Al1 In2 N1 P2 (Cm) by mBJ → electron effective mass 0.15 m_0
Al1 Ga1 In4 N6 (Pm) by r²SCAN → volume per atom 13.9 Å^3/atom
Ca1 Hg2 Te5 Zn2 (R3m) by r2SCAN+D3(BJ) → electron effective mass 0.08 m_0
NiAs-type MgSe by LDA → direction-averaged optical dielectric constant 6.772, orientationally averaged refractive index in the long-wavelength limit 2.602, birefringence n∥ − n⊥ relative to the optic axis 0.002; vs observed: MgSe (halite type, Fm-3m): refractive index = 2.48 (at 589 nm); MgSe (rock-salt, Fm-3m): electronic permittivity = 5.95
As1 Ca1 N1 (P2_1/m) by PBE0 → volume per atom 18.3 Å^3/atom
Mo3 Nb1 Ta1 (I4mm) by PBEsol → bulk elastic modulus 247 GPa
1T-TaS2 (P-3m1), +1.2% (0001) biaxial strain by HSE06+D3(BJ) → density of electronic states g(E) within roughly 0.2 eV on either side of the Fermi level 0.425 states/eV per atom, mean Fermi velocity ⟨vF⟩ 6.214 10⁵ m/s, strain energy 3.619 meV per atom, half-trace of the in-plane stress tensor (compression negative) 2.785 GPa
PdAuIn2 (P-3m1), -1.5% biaxial strain in the (0001) plane by PBEsol (remark: without LO-TO splitting) → top zone-centre optical mode 190 cm⁻¹
ordered In0.5Al0.5As0.25Sb0.75 (P-4m2) by LDA (remark: doubtful: the gap is so narrow that the bands may be inverted) → electron effective mass 0.03 m_0
Ac1 F6 Ga1 (R-3m), at 8 GPa by HSE06 → unit-cell edge length a 6.997 angstrom, cell parameter along the c axis 6.830 angstrom, volumetric mass density 7.065 g/cc, mean distance to the closest neighbouring atom 1.954 angstrom, smallest first-neighbour distance of gallium 1.864 angstrom, maximum first-shell Ga–neighbour separation r_max 1.864 angstrom
P1 Sc4 Se3 (Pm-3m), +2% biaxial strain parallel to (111), zero out-of-plane strain by PET-OMAD-S (machine-learned potential) (remark: without LO-TO splitting) → top zone-centre optical mode 274 cm⁻¹
cubic NbC, +2% biaxial strain parallel to (110), zero out-of-plane strain by PBEsol → electrical resistivity at 300 K 23.5 μΩ-cm; vs observed: unstrained NbC (Fm-3m): resistivity = 50 μΩ cm (298 K, approximate value, very pure stoichiometric carbide)